Calculated properties

[HSE06-D3(BJ)//r2SCAN+rVV10 with a ωB97M-V cluster correction] α-cristobalite SiO2(101) at a single-silanol coverage of 4.9 groups/nm², etch step (*O)SiF2(CH3) + H2O(g) → *OH + SiF2(CH3)(OH)(g) (H2O breaking the last Si-O back bond), 1.63 nm² slab model (remark: not checked against measurements): initial-state adsorption energy E_ad (negative for binding) = -0.65 eV, overall reaction energy (isolated reactants to isolated products) = 0.41 eV, reaction energy from separated reactants to adsorbed products = -0.29 eV, energy required to desorb the volatile reaction product = 0.70 eV
[HSE06-D3(BJ)//r2SCAN+rVV10] otherwise hydrogen-covered silicon (001)-(2×1) surface, reaction Si4H10(g) → Si2H5* + Si2H5* (dissociative adsorption) at neighbouring atoms of two dimers in one row (bare Si and bare Si), lateral cell area of 2.36 nm² (remark: not checked against measurements): pre-reaction adsorption energy, negative when bound = -1.02 eV, reaction energy from separated reactants to product = -3.13 eV